DFT results

formula, symmetry, method, result
melilite-type Be2Er2GeO7, -, r2SCAN meta-GGA, average frequency weighted by the Er partial VDOS 130 cm^-1; average frequency weighted by the Be partial VDOS 705 cm^-1; average frequency weighted by the Ge partial VDOS 317 cm^-1; average frequency weighted by the O partial VDOS 486 cm^-1
GaNi2Se2S, Cc, r2SCAN meta-GGA, mean vibrational frequency 184 cm^-1; equivalent Debye temperature for the first phonon frequency moment 353 K; largest phonon band gap 54 cm^-1; E_ZPE 34.3 meV/atom; heat capacity per unit mass at constant volume and 298 K 0.367 J/g·K